Relaxed structures from a DFT study of a neutral Se atom on P's site in H-covered GaP(001)-2×2

They can include metastable forms and reference structures, such as a clean host or a free molecule. Learned potentials proposed many of the starting structures, and made any amorphous part.

A slab (Ga56H16P63Se, net moment 0.9 μB), relaxed in r2SCAN+rVV10 with the first 28 atoms held:
136
Lattice="10.8736 0 0 0 10.8736 0 0 0 32.5" pbc="T T F"
H 0.59 0.59 6
H 6.027 0.59 6
H 2.128 2.128 6
H 7.565 2.128 6
H 4.846 4.846 6
H 10.283 4.846 6
H 0.59 6.027 6
H 6.027 6.027 6
H 2.128 7.565 6
H 7.565 7.565 6
H 4.846 10.283 6
H 10.283 10.283 6
P 1.359 1.359 6.929
P 6.796 1.359 6.929
P 4.078 4.078 6.929
P 9.514 4.078 6.929
P 1.359 6.796 6.929
P 6.796 6.796 6.929
P 4.078 9.514 6.929
P 9.514 9.514 6.929
Ga 2.718 0 8.288
Ga 8.155 0 8.288
Ga 0 2.718 8.288
Ga 5.437 2.718 8.288
Ga 2.718 5.437 8.288
Ga 8.155 5.437 8.288
Ga 0 8.155 8.288
Ga 5.437 8.155 8.288
P 4.071 1.391 9.647
P 9.504 1.394 9.645
P 1.39 4.072 9.646
P 6.831 4.068 9.646
P 4.068 6.83 9.644
P 9.508 6.828 9.647
P 1.394 9.505 9.647
P 6.827 9.509 9.646
Ga 0.027 0.028 10.975
Ga 5.465 0.028 10.988
Ga 2.774 2.776 11.028
Ga 8.213 2.775 11.039
Ga 0.027 5.464 10.988
Ga 5.464 5.465 10.973
Ga 2.777 8.211 11.036
Ga 8.212 8.214 11.028
P 1.39 1.394 12.341
P 6.828 6.831 12.339
P 6.831 1.393 12.359
P 4.127 4.13 12.374
P 9.564 4.127 12.393
P 1.395 6.83 12.357
P 4.127 9.563 12.391
P 9.564 9.567 12.376
Ga 8.196 0.042 13.729
Ga 2.744 0.051 13.72
Ga 0.051 2.746 13.729
Ga 5.476 2.761 13.721
Ga 2.757 5.475 13.725
Ga 8.181 5.491 13.721
Ga 0.043 8.198 13.72
Ga 5.492 8.186 13.725
P 4.102 1.412 15.076
P 9.563 1.393 15.093
P 1.412 4.105 15.089
P 6.826 4.129 15.082
P 4.125 6.83 15.085
P 9.543 6.853 15.075
P 6.85 9.543 15.089
P 1.387 9.568 15.086
Ga 5.476 0.046 16.402
Ga 8.192 2.767 16.419
Ga 0.032 5.475 16.402
Ga 2.758 8.201 16.409
Ga 0.039 0.039 16.484
Ga 2.754 2.751 16.473
Ga 5.475 5.476 16.467
Ga 8.209 8.205 16.473
P 1.382 6.851 17.749
P 6.831 1.402 17.757
P 4.125 4.104 17.842
P 9.554 4.125 17.762
P 6.852 6.83 17.837
P 4.105 9.573 17.754
P 1.394 1.403 17.861
P 9.552 9.561 17.866
Ga 2.635 5.413 19.075
Ga 5.544 8.318 19.075
Ga 2.789 0.02 19.182
Ga 8.161 0.091 19.172
Ga 5.505 2.714 19.173
Ga 10.866 2.792 19.172
Ga 8.239 5.451 19.173
Ga 0.063 8.165 19.181
P 4.163 1.355 20.545
P 9.484 1.471 20.543
P 6.897 4.058 20.511
P 1.321 4.173 20.536
P 9.6 6.792 20.545
Se 4.044 6.911 20.525
P 1.431 9.524 20.532
P 6.782 9.634 20.536
Ga 0.023 0.057 21.743
Ga 2.737 2.769 21.739
Ga 8.186 8.219 21.739
Ga 5.55 5.404 21.806
Ga 5.468 0.048 22.06
Ga 8.178 2.777 22.057
Ga 0.032 5.486 22.06
Ga 2.63 8.324 22.169
P 1.38 1.419 23.031
P 4.08 4.138 23.032
P 6.817 6.874 23.031
P 9.535 9.574 23.033
P 6.812 1.423 23.489
P 9.531 4.142 23.49
P 1.358 6.856 23.523
P 4.098 9.596 23.523
Ga 2.663 0.301 24.64
Ga 0.085 2.566 24.611
Ga 5.232 2.849 24.62
Ga 2.957 5.437 24.627
Ga 8.104 5.722 24.619
Ga 5.517 7.997 24.627
Ga 10.653 8.291 24.641
Ga 8.388 10.869 24.611
P 2.005 3.519 25.726
P 6.182 4.772 25.72
P 7.435 8.949 25.726
P 0.735 10.219 25.733
P 10.041 0.914 26.031
P 4.618 6.337 26.043
P 3.571 1.963 26.054
P 8.99 7.383 26.055
H 6.525 4.43 27.048
H 1.658 3.872 27.05
H 7.081 9.296 27.05
H 1.067 9.888 27.067

A slab (Ga56H16P63Se), relaxed in r2SCAN+rVV10 with the first 28 atoms held:
136
Lattice="10.8736 0 0 0 10.8736 0 0 0 32.5" pbc="T T F"
H 0.59 0.59 6
H 6.027 0.59 6
H 2.128 2.128 6
H 7.565 2.128 6
H 4.846 4.846 6
H 10.283 4.846 6
H 0.59 6.027 6
H 6.027 6.027 6
H 2.128 7.565 6
H 7.565 7.565 6
H 4.846 10.283 6
H 10.283 10.283 6
P 1.359 1.359 6.929
P 6.796 1.359 6.929
P 4.078 4.078 6.929
P 9.514 4.078 6.929
P 1.359 6.796 6.929
P 6.796 6.796 6.929
P 4.078 9.514 6.929
P 9.514 9.514 6.929
Ga 2.718 0 8.288
Ga 8.155 0 8.288
Ga 0 2.718 8.288
Ga 5.437 2.718 8.288
Ga 2.718 5.437 8.288
Ga 8.155 5.437 8.288
Ga 0 8.155 8.288
Ga 5.437 8.155 8.288
P 4.072 1.39 9.647
P 9.504 1.394 9.645
P 1.39 4.072 9.646
P 6.831 4.068 9.646
P 4.068 6.831 9.644
P 9.508 6.827 9.647
P 1.394 9.505 9.646
P 6.827 9.509 9.647
Ga 0.027 0.028 10.974
Ga 5.465 0.028 10.989
Ga 2.774 2.775 11.028
Ga 8.212 2.776 11.039
Ga 0.027 5.464 10.989
Ga 5.464 5.464 10.972
Ga 2.776 8.212 11.037
Ga 8.212 8.213 11.028
P 1.391 1.393 12.34
P 6.828 6.829 12.338
P 6.83 1.394 12.36
P 4.128 4.129 12.372
P 9.563 4.127 12.394
P 1.394 6.831 12.358
P 4.127 9.563 12.393
P 9.565 9.566 12.374
Ga 8.198 0.042 13.726
Ga 2.744 0.051 13.722
Ga 0.052 2.744 13.726
Ga 5.476 2.763 13.722
Ga 2.759 5.474 13.723
Ga 8.179 5.491 13.722
Ga 0.042 8.199 13.722
Ga 5.493 8.184 13.723
P 4.102 1.414 15.077
P 9.564 1.391 15.091
P 1.413 4.104 15.084
P 6.827 4.128 15.084
P 4.127 6.828 15.083
P 9.541 6.853 15.077
P 6.851 9.542 15.084
P 1.389 9.567 15.086
Ga 5.478 0.044 16.399
Ga 8.194 2.765 16.416
Ga 0.034 5.473 16.399
Ga 2.76 8.199 16.407
Ga 0.04 0.037 16.483
Ga 2.753 2.754 16.474
Ga 5.476 5.476 16.469
Ga 8.206 8.207 16.474
P 1.385 6.847 17.744
P 4.108 9.57 17.748
P 6.833 1.399 17.751
P 4.126 4.104 17.842
P 9.556 4.122 17.756
P 6.852 6.83 17.837
P 1.397 1.402 17.857
P 9.554 9.559 17.862
Ga 2.632 5.414 19.082
Ga 5.543 8.321 19.082
Ga 2.794 0.017 19.174
Ga 8.162 0.089 19.168
Ga 5.51 2.711 19.167
Ga 10.868 2.791 19.168
Ga 8.242 5.447 19.167
Ga 0.066 8.159 19.173
P 4.169 1.35 20.537
P 9.489 1.466 20.533
P 6.903 4.053 20.5
P 1.322 4.166 20.531
P 9.605 6.787 20.537
Se 4.043 6.912 20.532
P 1.438 9.517 20.516
P 6.789 9.634 20.53
Ga 0.031 0.05 21.736
Ga 2.74 2.763 21.729
Ga 8.193 8.216 21.729
Ga 5.561 5.394 21.813
Ga 5.478 0.046 22.05
Ga 8.183 2.773 22.048
Ga 0.035 5.477 22.05
Ga 2.629 8.326 22.163
P 1.386 1.411 23.013
P 4.084 4.129 23.014
P 6.827 6.871 23.013
P 9.543 9.569 23.014
P 6.823 1.417 23.477
P 9.538 4.132 23.478
P 1.368 6.844 23.506
P 4.112 9.587 23.506
Ga 2.667 0.291 24.619
Ga 0.095 2.554 24.598
Ga 5.239 2.843 24.601
Ga 2.967 5.424 24.614
Ga 8.111 5.716 24.601
Ga 5.532 7.987 24.614
Ga 10.664 8.288 24.619
Ga 8.401 10.86 24.599
P 2.017 3.503 25.701
P 6.19 4.765 25.692
P 7.452 8.938 25.701
P 0.745 10.211 25.707
P 10.052 0.904 26.019
P 3.585 1.945 26.029
P 4.626 6.33 26.026
P 9.01 7.37 26.029
H 1.671 3.854 27.027
H 6.538 4.418 27.018
H 7.1 9.284 27.027
H 1.083 9.872 27.039

A slab (Ga56H16P63Se), relaxed in r2SCAN+rVV10 with the first 28 atoms held:
136
Lattice="10.8736 0 0 0 10.8736 0 0 0 32.5" pbc="T T F"
H 0.59 0.59 6
H 6.027 0.59 6
H 2.128 2.128 6
H 7.565 2.128 6
H 4.846 4.846 6
H 10.283 4.846 6
H 0.59 6.027 6
H 6.027 6.027 6
H 2.128 7.565 6
H 7.565 7.565 6
H 4.846 10.283 6
H 10.283 10.283 6
P 1.359 1.359 6.929
P 6.796 1.359 6.929
P 4.078 4.078 6.929
P 9.514 4.078 6.929
P 1.359 6.796 6.929
P 6.796 6.796 6.929
P 4.078 9.514 6.929
P 9.514 9.514 6.929
Ga 2.718 0 8.288
Ga 8.155 0 8.288
Ga 0 2.718 8.288
Ga 5.437 2.718 8.288
Ga 2.718 5.437 8.288
Ga 8.155 5.437 8.288
Ga 0 8.155 8.288
Ga 5.437 8.155 8.288
P 4.071 1.392 9.645
P 9.505 1.393 9.647
P 1.392 4.071 9.645
P 6.83 4.068 9.646
P 4.068 6.83 9.646
P 9.508 6.828 9.647
P 1.393 9.505 9.647
P 6.828 9.507 9.647
Ga 0.026 0.026 10.976
Ga 5.465 0.029 10.981
Ga 2.773 2.774 11.026
Ga 8.212 2.776 11.036
Ga 0.029 5.465 10.982
Ga 5.466 5.466 10.973
Ga 2.776 8.211 11.036
Ga 8.213 8.213 11.029
P 1.392 1.392 12.343
P 6.83 6.83 12.343
P 6.831 1.392 12.358
P 4.128 4.128 12.373
P 9.566 4.129 12.386
P 1.392 6.83 12.359
P 4.129 9.566 12.386
P 9.565 9.564 12.38
Ga 2.741 0.046 13.718
Ga 8.194 0.041 13.731
Ga 0.046 2.741 13.719
Ga 5.477 2.758 13.718
Ga 2.759 5.477 13.72
Ga 8.19 5.495 13.718
Ga 0.041 8.194 13.732
Ga 5.494 8.189 13.718
P 4.114 1.399 15.077
P 9.566 1.389 15.091
P 1.401 4.112 15.077
P 6.842 4.117 15.076
P 4.118 6.841 15.078
P 9.539 6.851 15.092
P 6.852 9.537 15.09
P 1.39 9.566 15.09
Ga 5.479 0.028 16.416
Ga 2.669 2.666 16.39
Ga 8.205 2.759 16.423
Ga 0.031 5.476 16.417
Ga 5.571 5.567 16.381
Ga 2.758 8.206 16.424
Ga 0.034 0.032 16.479
Ga 8.203 8.204 16.486
P 6.852 1.381 17.754
P 9.554 4.119 17.77
P 1.379 6.854 17.757
P 4.118 9.556 17.771
P 1.387 1.388 17.872
Se 4.115 4.124 17.862
P 6.845 6.846 17.871
P 9.555 9.557 17.867
Ga 2.795 0.001 19.186
Ga 8.164 0.077 19.18
Ga 10.867 2.791 19.185
Ga 8.238 5.445 19.185
Ga 0.066 8.16 19.181
Ga 5.437 8.234 19.184
Ga 5.611 2.613 19.262
Ga 2.614 5.626 19.27
P 9.49 1.459 20.549
P 6.905 4.066 20.549
P 1.452 9.495 20.536
P 6.778 9.615 20.534
P 4.168 1.325 20.565
P 1.324 4.17 20.552
P 9.612 6.779 20.55
P 4.062 6.912 20.567
Ga 0.043 0.038 21.739
Ga 2.752 2.765 21.749
Ga 5.477 5.47 21.748
Ga 8.185 8.199 21.74
Ga 5.484 0.021 22.068
Ga 8.19 2.768 22.068
Ga 0.037 5.469 22.073
Ga 2.742 8.217 22.074
P 1.396 1.4 23.037
P 4.114 4.118 23.04
P 6.832 6.836 23.037
P 9.551 9.555 23.03
P 6.832 1.4 23.491
P 9.55 4.117 23.513
P 1.395 6.837 23.496
P 4.115 9.555 23.512
Ga 2.688 0.263 24.623
Ga 0.106 2.539 24.624
Ga 5.257 2.823 24.622
Ga 2.971 5.411 24.624
Ga 8.121 5.697 24.623
Ga 5.538 7.971 24.623
Ga 10.69 8.263 24.616
Ga 8.41 10.847 24.614
P 2.031 3.482 25.738
P 6.198 4.75 25.737
P 7.464 8.922 25.731
P 0.761 10.188 25.732
P 10.067 0.879 26.042
P 3.598 1.918 26.048
P 4.632 6.315 26.049
P 9.032 7.357 26.042
H 1.694 3.823 27.068
H 6.537 4.41 27.067
H 7.129 9.263 27.062
H 1.097 9.848 27.063

A slab (Ga56H16P63Se), relaxed in r2SCAN+rVV10 with the first 28 atoms held:
136
Lattice="10.8736 0 0 0 10.8736 0 0 0 32.5" pbc="T T F"
H 0.59 0.59 6
H 6.027 0.59 6
H 2.128 2.128 6
H 7.565 2.128 6
H 4.846 4.846 6
H 10.283 4.846 6
H 0.59 6.027 6
H 6.027 6.027 6
H 2.128 7.565 6
H 7.565 7.565 6
H 4.846 10.283 6
H 10.283 10.283 6
P 1.359 1.359 6.929
P 6.796 1.359 6.929
P 4.078 4.078 6.929
P 9.514 4.078 6.929
P 1.359 6.796 6.929
P 6.796 6.796 6.929
P 4.078 9.514 6.929
P 9.514 9.514 6.929
Ga 2.718 0 8.288
Ga 8.155 0 8.288
Ga 0 2.718 8.288
Ga 5.437 2.718 8.288
Ga 2.718 5.437 8.288
Ga 8.155 5.437 8.288
Ga 0 8.155 8.288
Ga 5.437 8.155 8.288
P 4.072 1.391 9.646
P 9.504 1.393 9.646
P 1.391 4.072 9.647
P 6.83 4.067 9.645
P 4.067 6.83 9.647
P 9.509 6.828 9.647
P 1.394 9.504 9.647
P 6.828 9.509 9.645
Ga 0.025 0.027 10.973
Ga 5.462 0.025 10.984
Ga 2.778 2.776 11.026
Ga 8.215 2.778 11.037
Ga 0.029 5.466 10.988
Ga 5.464 5.462 10.973
Ga 2.774 8.211 11.04
Ga 8.213 8.215 11.026
P 1.392 1.393 12.332
P 6.829 6.829 12.332
P 6.83 1.393 12.355
P 4.128 4.129 12.374
P 9.565 4.129 12.391
P 1.393 6.83 12.363
P 4.128 9.564 12.391
P 9.566 9.564 12.374
Ga 2.741 0.049 13.718
Ga 8.197 0.041 13.718
Ga 0.06 2.751 13.718
Ga 5.477 2.759 13.718
Ga 2.763 5.475 13.73
Ga 8.188 5.497 13.718
Ga 0.038 8.199 13.73
Ga 5.485 8.177 13.718
P 4.091 1.423 15.074
P 9.578 1.382 15.074
P 1.414 4.104 15.085
P 6.819 4.141 15.072
P 4.128 6.829 15.087
P 9.541 6.85 15.087
P 6.86 9.528 15.072
P 1.392 9.565 15.085
Ga 8.297 2.862 16.333
Ga 5.378 10.812 16.326
Ga 0.047 5.481 16.41
Ga 2.755 8.194 16.417
Ga 0.048 0.037 16.479
Ga 2.754 2.764 16.485
Ga 5.476 5.482 16.479
Ga 8.199 8.192 16.485
Se 6.836 1.4 17.754
P 4.109 4.131 17.844
P 9.574 4.137 17.77
P 1.399 6.836 17.753
P 4.103 9.54 17.769
P 9.568 9.546 17.844
P 1.4 1.4 17.854
P 6.837 6.837 17.854
Ga 2.79 0.005 19.171
Ga 0.012 2.796 19.171
Ga 2.721 5.523 19.175
Ga 8.239 5.455 19.171
Ga 0.08 8.153 19.175
Ga 5.437 8.221 19.171
Ga 5.42 2.813 19.272
Ga 8.255 10.863 19.271
P 4.164 1.329 20.544
P 9.511 1.473 20.544
P 6.91 4.074 20.527
P 1.347 4.177 20.514
P 9.614 6.783 20.531
P 4.061 6.893 20.53
P 1.456 9.498 20.514
P 6.767 9.601 20.527
Ga 0.053 0.031 21.731
Ga 2.749 2.771 21.732
Ga 5.481 5.477 21.73
Ga 8.195 8.198 21.732
Ga 0.049 5.467 22.038
Ga 2.753 8.208 22.038
Ga 5.487 0.03 22.056
Ga 8.189 2.772 22.056
P 1.401 1.401 23.01
P 4.121 4.118 23.003
P 6.838 6.837 23.01
P 9.555 9.557 23.003
P 6.838 1.401 23.478
P 9.558 4.121 23.476
P 1.401 6.838 23.466
P 4.118 9.554 23.476
Ga 2.693 0.264 24.596
Ga 0.109 2.537 24.596
Ga 5.256 2.832 24.593
Ga 2.981 5.409 24.586
Ga 8.13 5.7 24.596
Ga 5.546 7.975 24.596
Ga 10.695 8.266 24.587
Ga 8.42 10.843 24.593
P 2.036 3.485 25.697
P 6.204 4.755 25.7
P 7.472 8.92 25.7
P 0.767 10.19 25.698
P 10.072 0.882 26.017
P 3.605 1.919 26.017
P 4.633 6.318 26.014
P 9.043 7.356 26.014
H 1.701 3.83 27.027
H 6.537 4.41 27.031
H 7.139 9.265 27.03
H 1.102 9.845 27.028

A slab (Ga56H16P63Se, net moment 1 μB), relaxed in r2SCAN+rVV10 with the first 28 atoms held:
136
Lattice="10.8736 0 0 0 10.8736 0 0 0 32.5" pbc="T T F"
H 0.59 0.59 6
H 6.027 0.59 6
H 2.128 2.128 6
H 7.565 2.128 6
H 4.846 4.846 6
H 10.283 4.846 6
H 0.59 6.027 6
H 6.027 6.027 6
H 2.128 7.565 6
H 7.565 7.565 6
H 4.846 10.283 6
H 10.283 10.283 6
P 1.359 1.359 6.929
P 6.796 1.359 6.929
P 4.078 4.078 6.929
P 9.514 4.078 6.929
P 1.359 6.796 6.929
P 6.796 6.796 6.929
P 4.078 9.514 6.929
P 9.514 9.514 6.929
Ga 2.718 0 8.288
Ga 8.155 0 8.288
Ga 0 2.718 8.288
Ga 5.437 2.718 8.288
Ga 2.718 5.437 8.288
Ga 8.155 5.437 8.288
Ga 0 8.155 8.288
Ga 5.437 8.155 8.288
P 4.072 1.391 9.648
P 9.505 1.394 9.647
P 1.391 4.071 9.641
P 6.83 4.069 9.647
P 4.065 6.833 9.648
P 9.508 6.827 9.648
P 6.828 9.507 9.641
P 1.394 9.505 9.65
Ga 0.025 0.03 10.98
Ga 5.459 0.02 10.982
Ga 2.771 2.772 11.023
Ga 8.213 2.776 11.035
Ga 0.034 5.47 10.983
Ga 5.462 5.466 10.97
Ga 2.775 8.212 11.047
Ga 8.217 8.218 11.022
P 1.393 1.395 12.345
P 6.818 6.846 12.333
P 6.838 1.379 12.351
P 4.113 4.139 12.369
P 9.578 4.12 12.386
P 1.39 6.833 12.367
P 4.125 9.569 12.401
P 9.563 9.565 12.379
Ga 5.379 2.659 13.638
Ga 8.281 5.589 13.639
Ga 8.197 0.034 13.733
Ga 2.739 0.053 13.731
Ga 0.059 2.745 13.733
Ga 2.752 5.482 13.736
Ga 0.041 8.203 13.731
Ga 5.485 8.191 13.735
P 4.086 1.407 15.105
P 9.573 1.382 15.086
P 1.41 4.108 15.096
Se 6.818 4.137 15.093
P 4.109 6.847 15.092
P 9.548 6.87 15.105
P 6.847 9.545 15.096
P 1.383 9.572 15.094
Ga 5.467 0.037 16.422
Ga 0.04 5.484 16.422
Ga 2.748 8.211 16.428
Ga 0.038 0.04 16.495
Ga 8.283 2.675 16.512
Ga 2.749 2.766 16.501
Ga 8.194 8.211 16.501
Ga 5.368 5.585 16.596
P 6.817 1.396 17.777
P 9.558 4.138 17.781
P 1.392 6.846 17.766
P 4.109 9.564 17.771
P 1.389 1.408 17.867
P 4.095 4.119 17.89
P 6.837 6.861 17.886
P 9.548 9.567 17.872
Ga 2.791 0.02 19.18
Ga 8.157 0.087 19.189
Ga 5.503 2.727 19.193
Ga 10.87 2.797 19.189
Ga 2.707 5.533 19.192
Ga 8.227 5.454 19.193
Ga 0.064 8.163 19.18
Ga 5.423 8.247 19.193
P 9.486 1.469 20.548
P 6.883 4.072 20.538
P 1.33 4.186 20.542
P 4.049 6.906 20.549
P 1.446 9.51 20.529
P 6.769 9.625 20.542
P 4.164 1.353 20.551
P 9.603 6.791 20.551
Ga 0.035 0.046 21.737
Ga 2.744 2.776 21.741
Ga 5.469 5.486 21.741
Ga 8.18 8.212 21.741
Ga 5.477 0.046 22.063
Ga 8.178 2.778 22.062
Ga 0.036 5.478 22.063
Ga 2.738 8.218 22.058
P 1.388 1.411 23.03
P 4.108 4.129 23.032
P 6.826 6.847 23.032
P 9.545 9.567 23.03
P 6.825 1.415 23.497
P 9.541 4.131 23.497
P 1.387 6.85 23.492
P 4.105 9.568 23.492
Ga 2.68 0.272 24.614
Ga 0.095 2.551 24.612
Ga 5.247 2.84 24.618
Ga 2.966 5.425 24.611
Ga 8.115 5.708 24.618
Ga 5.531 7.989 24.611
Ga 10.683 8.275 24.614
Ga 8.404 10.86 24.613
P 2.02 3.498 25.726
P 6.187 4.768 25.735
P 7.457 8.935 25.727
P 0.754 10.201 25.731
P 10.061 0.895 26.038
P 3.587 1.931 26.039
P 4.619 6.336 26.038
P 9.025 7.368 26.038
H 1.683 3.835 27.058
H 6.521 4.435 27.068
H 7.12 9.273 27.058
H 1.09 9.866 27.063

A slab (Ga56H16P63Se, net moment 0.9 μB), relaxed in r2SCAN+rVV10 with the first 28 atoms held:
136
Lattice="10.8736 0 0 0 10.8736 0 0 0 32.5" pbc="T T F"
H 0.59 0.59 6
H 6.027 0.59 6
H 2.128 2.128 6
H 7.565 2.128 6
H 4.846 4.846 6
H 10.283 4.846 6
H 0.59 6.027 6
H 6.027 6.027 6
H 2.128 7.565 6
H 7.565 7.565 6
H 4.846 10.283 6
H 10.283 10.283 6
P 1.359 1.359 6.929
P 6.796 1.359 6.929
P 4.078 4.078 6.929
P 9.514 4.078 6.929
P 1.359 6.796 6.929
P 6.796 6.796 6.929
P 4.078 9.514 6.929
P 9.514 9.514 6.929
Ga 2.718 0 8.288
Ga 8.155 0 8.288
Ga 0 2.718 8.288
Ga 5.437 2.718 8.288
Ga 2.718 5.437 8.288
Ga 8.155 5.437 8.288
Ga 0 8.155 8.288
Ga 5.437 8.155 8.288
P 4.072 1.391 9.642
P 1.391 4.072 9.648
P 6.834 4.065 9.648
P 4.069 6.83 9.647
P 9.508 6.827 9.641
P 1.394 9.505 9.646
P 6.827 9.508 9.648
P 9.506 1.393 9.65
Ga 0.03 0.025 10.98
Ga 5.47 0.034 10.983
Ga 2.772 2.77 11.022
Ga 8.213 2.775 11.047
Ga 0.021 5.458 10.982
Ga 5.467 5.461 10.97
Ga 2.776 8.213 11.035
Ga 8.218 8.217 11.022
P 1.396 1.392 12.345
P 6.846 6.817 12.333
P 6.833 1.389 12.367
P 4.14 4.113 12.369
P 9.569 4.124 12.401
P 1.38 6.837 12.351
P 4.121 9.577 12.386
P 9.565 9.563 12.379
Ga 2.661 5.38 13.639
Ga 5.589 8.279 13.639
Ga 8.205 0.041 13.732
Ga 2.747 0.06 13.734
Ga 0.053 2.737 13.731
Ga 5.482 2.75 13.736
Ga 8.192 5.485 13.735
Ga 0.034 8.196 13.733
P 4.109 1.409 15.098
P 9.573 1.382 15.097
P 1.408 4.085 15.103
P 6.848 4.107 15.091
Se 4.138 6.816 15.096
P 9.545 6.846 15.098
P 6.871 9.547 15.103
P 1.383 9.572 15.084
Ga 5.486 0.038 16.422
Ga 8.211 2.748 16.429
Ga 0.039 5.465 16.422
Ga 0.043 0.035 16.496
Ga 2.765 2.75 16.501
Ga 8.21 8.195 16.502
Ga 2.674 8.283 16.512
Ga 5.589 5.364 16.597
P 6.847 1.39 17.766
P 9.565 4.108 17.771
P 1.398 6.815 17.777
P 4.14 9.557 17.781
P 1.409 1.387 17.868
P 4.121 4.094 17.891
P 6.863 6.835 17.887
P 9.569 9.546 17.873
Ga 2.804 0.001 19.19
Ga 8.17 0.068 19.18
Ga 5.529 2.699 19.193
Ga 0.015 2.783 19.181
Ga 8.254 5.428 19.193
Ga 2.735 5.508 19.194
Ga 0.082 8.149 19.191
Ga 5.449 8.219 19.194
P 9.509 1.447 20.544
P 6.905 4.05 20.534
P 1.357 4.16 20.536
P 1.468 9.487 20.533
P 6.795 9.599 20.536
P 4.19 1.326 20.558
P 9.629 6.765 20.558
P 4.071 6.884 20.553
Ga 0.056 0.025 21.738
Ga 2.768 2.752 21.742
Ga 5.496 5.459 21.742
Ga 8.204 8.187 21.742
Ga 5.5 0.013 22.064
Ga 8.199 2.757 22.058
Ga 0.068 5.455 22.064
Ga 2.759 8.197 22.063
P 1.412 1.386 23.029
P 4.131 4.107 23.032
P 6.848 6.824 23.032
P 9.569 9.543 23.03
P 6.852 1.385 23.492
P 9.57 4.104 23.492
P 1.416 6.823 23.497
P 4.132 9.539 23.498
Ga 2.705 0.246 24.612
Ga 0.121 2.525 24.614
Ga 5.273 2.812 24.611
Ga 2.995 5.398 24.619
Ga 8.143 5.682 24.611
Ga 5.558 7.96 24.619
Ga 10.71 8.25 24.613
Ga 8.43 10.834 24.614
P 2.048 3.47 25.728
P 6.22 4.735 25.728
P 7.485 8.907 25.728
P 0.78 10.175 25.728
P 10.086 0.869 26.04
P 3.616 1.902 26.034
P 4.654 6.301 26.045
P 9.053 7.339 26.034
H 1.712 3.804 27.061
H 6.56 4.395 27.059
H 7.151 9.243 27.061
H 1.117 9.838 27.059
